1. KSrRhH6 (F-43m), (110) surface, 10.8 Å film: r2SCAN+D3(BJ)-ATM electron affinity 2.00 eV
2. ScZr4N4(001) surface (I4/m), 4.5 Å thick film: r2SCAN+SOC (remark: doubtful: it includes the strain energy of another functional's geometry) surface energy 1.56 J/m2
3. MgZnSe2 (Pmc21), (010) surface, 7.1 Å film: r2SCAN+D3(BJ)+SOC electron affinity 3.29 eV
4. Ta2NbRu3(110) surface (P4/mmm), 8.6 Å thick film: DFT (r2SCAN) work function 4.60 eV
5. Bi3AsS3(010) surface (P21/m), 4.1 Å thick film: hybrid DFT (HSE06) mean distance to the nearest neighbour 2.598 Å, distance between the film's outermost nuclei 2.360 Å, shortest distance between two atoms 2.533 Å
6. Fr2RbSb(0001) surface (P63/mmc), 12.0 Å thick film: hybrid DFT (HSE06) electron affinity 1.58 eV
7. RbTlBr3 (R-3), mercury incorporated on the thallium sublattice (site 1 of 2), site fraction 1/6: r2SCAN+D3(BJ)-ATM theoretical widest gap near the Fermi level 1.177 eV, theoretical gap between filled and empty levels 0.000 eV
8. Ag4Al5 (C2/m): DFT (r2SCAN) density of states within about 0.4 eV of the Fermi level 0.293 states/eV per atom